Task: estimate the PBEsol result for Ag14NiCo [Cmmm, No. 65].
Answer: V/N 16 Å³/atom

Task: estimate the r2SCAN result for PdNiSi [P-62m, No. 189].
Answer: V/N 13 Å³/atom

Task: estimate the PBEsol result for AlPt6Ba2P [R-3m, No. 166].
Answer: V/N 21 Å³/atom

Q: What does r2SCAN give for CoPt3Se6 [R-3]?
A: The V/N is 20 Å³/atom.

Q: What does PET-OMat-S (machine-learned potential) give for Co5TaTi6 [Immm, No. 71]?
A: The V/N is 14 Å³/atom.

Q: What does PBEsol give for silver bismuth tungstate [C2/m, No. 12]?
A: The V/N is 13 Å³/atom.

Q: What does r2SCAN+rVV10 give for NiNbTi [Ima2, No. 46]?
A: The V/N is 15 Å³/atom.

Q: What does PET-OMat-S (machine-learned potential) give for In4AlPSb4 [I-4m2]?
A: The V/N is 33 Å³/atom.

Q: What does r2SCAN+rVV10 give for Pt2Pd3Mn [C2, No. 5] (remark: not the ground state)?
A: The V/N is 15 Å³/atom.

Task: estimate the PBEsol result for Ag8Pt [I4/mmm, No. 139].
Answer: V/N 16 Å³/atom

Task: estimate the MACE-MPA-0 (machine-learned potential) result for Fe4Sn3Ge [P4/mmm].
Answer: V/N 15 Å³/atom

Q: What does r2SCAN give for OsTa3 [P4/mmm, No. 123]?
A: The V/N is 17 Å³/atom.

Task: estimate the PET-OMat-S (machine-learned potential) result for Ir8RhTi3 [P2/m, No. 10].
Answer: V/N 15 Å³/atom

Q: What does PBEsol give for CrBa3N3 [P6_3/m, No. 176]?
A: The V/N is 22 Å³/atom.

Q: What does r2SCAN+rVV10 give for Mo4CP [I422, No. 97]?
A: The V/N is 13 Å³/atom.

Q: What does PBEsol give for Ag6PdMg [Fmmm, No. 69]?
A: The V/N is 16 Å³/atom.

Task: estimate the HSE06 result for Al2Ga3AsP3Sb [C2, No. 5].
Answer: V/N 22 Å³/atom

Q: What does PBEsol give for CdSnAsSb [I212121]?
A: The V/N is 31 Å³/atom.

Task: estimate the PBEsol result for Pd6NiV [P4/mmm, No. 123].
Answer: V/N 14 Å³/atom

Q: What does r2SCAN+D3(BJ)-ATM give for AcLi3AsP [C2/m, No. 12]?
A: The V/N is 19 Å³/atom.

Q: What does MACE-MPA-0 (machine-learned potential) give for Al2SrAs2 [P6_3/mmc, No. 194]?
A: The V/N is 25 Å³/atom.

Task: estimate the r2SCAN result for SnPdNiHf [F-43m, No. 216].
Answer: V/N 16 Å³/atom

Q: What does PET-MAD-S 1.6 (machine-learned potential) give for Al2CuPd2Y3Mg [Amm2, No. 38]?
A: The V/N is 20 Å³/atom.

Q: What does PET-MAD-S 1.6 (machine-learned potential) give for In2Sc6N [Fm-3m, No. 225]?
A: The V/N is 20 Å³/atom.